Computed values

Formula, Space group, System, Theory, Remark, Result
tetragonal TaRu₂Al, "I4̄m2, No. 119", -, r2SCAN-L, -, formation energy -0.41 eV/atom
hexagonal Ru₃Al₅, "P6̄m2, No. 187", -, PBEsol, -, volume 14.4 Å³/atom
trigonal CaSnF₆, "P312, No. 149", at 16 GPa, QSGW, -, calculated smallest direct gap 11.92 eV
PbGeP2, I-42d, on the lattice of CdGeP2, PBEsol, -, density of states within about 0.2 eV of the Fermi level 0.378 states/eV per atom
Zr2BTe, R-3m, -, HSE12s, without LO-TO splitting, highest zone-center phonon 520 cm-1
rhombohedral Na₃AuTe₂, "R3̄c, No. 167", -, r2SCAN+D4, -, lowest optical phonon at the zone centre (negative if imaginary) 41.17 cm⁻¹; mean electronic relative permittivity 5.095; long-wavelength refractive index (mean over directions) 2.257; birefringence (extraordinary less ordinary index) 0.662
GaSBr, C2/m, -, vdW-DF-C09, doubtful, electron effective mass 0.48 m_e
AgIrS2, R3m, -, HISS, -, calculated smallest direct gap 2.088 eV
orthorhombic ZnBiI, "Cmcm, No. 63", "+1.6% uniaxial strain along [001], other dimensions held", r2SCAN+D3(BJ), -, lowest optical phonon at the zone centre (negative if imaginary) 14.27 cm⁻¹
tetragonal LaPdMnGe₂, "I4̄m2, No. 119", at 20 GPa, PBEsol, -, lowest optical phonon at the zone centre (negative if imaginary) 104.6 cm⁻¹
rhombohedral Cd₃Mg₂S₄Te, "R3m, No. 160", -, r2SCAN0, -, calculated smallest direct gap 2.343 eV
tetragonal TiTaNbAl₅, "P4/mmm, No. 123", -, PBEsol, -, elastic constant C33 232.4 GPa; elastic constant C44 98.86 GPa; Poisson's ratio (Hill average) 0.254
As4O2Se3S, P1, -, PBEsol+D3(BJ), doubtful: this method may have relaxed the cell to another structure than the given one, formation energy -0.44 eV/atom
tetragonal Al₄SbAsBi₂, "I4̄, No. 82", -, HSE06, -, electron effective mass 0.08 m_e
cubic Ba₂InPO₆, "Fm3̄m, No. 225", "+2.25% biaxial strain in the (001) plane, other dimensions held", r2SCAN, -, lowest optical phonon at the zone centre (negative if imaginary) 131.2 cm⁻¹
In3Ga4SbAs6, Cm, -, PET-OMat-S (machine-learned potential), -, lowest optical phonon at the zone centre (negative if imaginary) 39.50 cm⁻¹
La3Ga2, I4/mmm, on the lattice of La3Cd2, HSE06, -, lowest optical phonon at the zone centre (negative if imaginary) 47.59 cm⁻¹
KAlSbH, R3m, "+2% biaxial strain in the (0001) plane, other dimensions held", M06-2X, -, calculated smallest direct gap 4.275 eV
rhombohedral NaRhS₂, "R3̄m, No. 166", -, PET-OMat-S (machine-learned potential), -, elastic constant C11 100.1 GPa; elastic constant C12 35.69 GPa; elastic constant C13 35.93 GPa; elastic constant C33 142.1 GPa; elastic constant C44 -4.73 GPa
SrPbC4N4S4, C2, -, BEEF-vdW, -, hole mass (harmonic mean over directions) 1.752 m_e
tetragonal Mg₂SnSiAs₄, "I4̄, No. 82", -, PET-OMAD-S (machine-learned potential), -, bulk modulus 54 GPa
monoclinic Cd₄Hg₂S₃Se₃, "Cm, No. 8", -, PBEsol, -, shear modulus (Hill average) 15.59 GPa; Young's modulus (Hill average) 42.77 GPa; highest zone-centre vibration of the computed cell 281.2 cm⁻¹; Poisson's ratio (Hill average) 0.372; longitudinal speed of sound in a polycrystal 3.521 km/s; transverse speed of sound in a polycrystal 1.591 km/s
cubic Ca₆Mg₂O, "Fm3̄m, No. 225", -, r2SCAN+D4, -, density of states within about 0.2 eV of the Fermi level 0.722 states/eV per atom
rhombohedral KBrCl₂, "R3̄m, No. 166", +1.5% shear strain between [1-100] and [0001], PBEsol, without LO-TO splitting, highest zone-center phonon 273 cm-1